Calculated properties

When BaS₃SrZn in Pnma, No. 62 is calculated with r2SCAN+rVV10, the energy of formation is -1.96 eV/atom.